DFT results

Crystal  Space group  System  Theory  Result
I1 In1 Pb1 Se1  R3m  -  r²SCAN+rVV10  computed electronic band gap 0.30 eV
H1 Tc3  R3̄c  (112̄0) face  r2SCAN  γ_surf 2.69 J/m2